Computed values

Crystal & Space group & Case & Functional & Remark & Surface energy [J/m2] \\
\hline
tetragonal In$_{4}$As$_{3}$S(1 0 2) surface & No. 121 & - & r2SCAN+rVV10 & - & 0.52 \\
monoclinic LaMoO$_{4}$(0 1 0) surface & No. 14 & - & r2SCAN+rVV10 & - & 0.94 \\
orthorhombic Rb$_{2}$WO$_{4}$(1 0 0) surface & No. 62 & - & DFT (r2SCAN) & perhaps lowered by a distortion & 0.26 \\
monoclinic CdSb$_{2}$S$_{4}$(1 0 $\bar{1}$) surface & No. 12 & - & DFT (r2SCAN) & - & 0.15 \\
Ti6Al2C & Fm-3m & (100) surface & DFT (r2SCAN) & - & 1.93 \\
NaGeSbO5 & C2/c & (22-1) surface & r2SCAN+rVV10 & - & 1.73 \\
orthorhombic ZrSiTe$_{4}$(0 1 0) surface & No. 36 & - & r2SCAN+rVV10 & - & 0.19 \\
Mg2(BO3)F & Pnma & (110) surface & DFT (r2SCAN) & - & 1.04 \\
tetragonal In$_{5}$Bi$_{3}$(1 1 2) surface & No. 140 & - & r2SCAN+rVV10 & - & 0.52 \\
cubic Ru$_{2}$MnAl(1 1 0) surface & No. 225 & - & DFT (r2SCAN) & - & 2.64 \\
monoclinic Sc$_{3}$RuSi$_{3}$(2 0 $\bar{1}$) surface & No. 12 & - & DFT (r2SCAN) & - & 1.25 \\
ThCr2Si2-type LaCo$_{2}$Si$_{2}$(1 0 5) surface & - & - & DFT (r2SCAN) & - & 1.50 \\
hexagonal YbHg$_{2}$(11$\bar{2}$1) surface & No. 191 & - & DFT (r2SCAN) & - & 0.81 \\
trigonal K$_{2}$Ca$_{2}$Ge$_{2}$O$_{7}$(0001) surface & No. 162 & - & DFT (r2SCAN) & - & 0.92 \\
monoclinic CsGaS$_{3}$(0 1 0) surface & No. 14 & - & DFT (r2SCAN) & - & 0.12 \\
HfZr2Co9 & R-3m & (10-17) surface & DFT (r2SCAN) & - & 2.44 \\